Computed values

formula, symmetry, system, theory, remark, result
orthorhombic V₂W₆Sn, No. 71, -, PET-OMAD-S (machine-learned potential), -, volume 15.6 Å³/atom
AuSn5Sb4, I4/mmm, "(100) surface, 4.2 Å film", HISS, doubtful: it includes the strain energy of another functional's geometry, surface energy 0.29 J/m2